Simulation summary

crystal & space group & case & theory & result \\
\hline
rhombohedral boron subphosphide (B6P) & R-3m & V_P[0] defect, 28-atom cell & HSE06@PBE & calculated highest occupied to lowest unoccupied eigenvalue gap 0.627 eV; net μ_spin per cell 1 Bohr magnetons; largest on-site spin moment 0.239 Bohr magnetons \\
wurtzite InN & P63mc & Pb substituting for In, 25% Pb & DFT-PBEsol & calculated highest occupied to lowest unoccupied eigenvalue gap 0.000 eV \\
rhombohedral germanium (Ge) & R-3m & Ga_Ge defect, under +1.6% of biaxial strain in the (111) plane, 3.12% Ga & GFN1-xTB (tight binding) & calculated highest occupied to lowest unoccupied eigenvalue gap 0.000 eV \\
Ga6P3AsSb2 & Pm & neutral Sb-on-P antisite (site 3 of 3), 24-atom cell & DFT-PBEsol & calculated highest occupied to lowest unoccupied eigenvalue gap 0.000 eV \\
monoclinic Mg2GaAl3O8 & Cm & V_O[0] defect (site 1 of 8), 28-atom cell & PBE0@PBE & calculated highest occupied to lowest unoccupied eigenvalue gap 2.846 eV \\
marcasite-type OsAs2 & - & As_Os[0] defect, 24-atom cell & DFT-r2SCAN & calculated highest occupied to lowest unoccupied eigenvalue gap 0.000 eV \\
tetragonal B2PN & P-4m2 & V_B[0] defect, 32-atom cell & GFN1-xTB (tight binding) & calculated highest occupied to lowest unoccupied eigenvalue gap 0.000 eV \\
orthorhombic CdHgSTe & Pmm2 & P_Te defect, 25% P & DFT-PBEsol & calculated highest occupied to lowest unoccupied eigenvalue gap 0.000 eV \\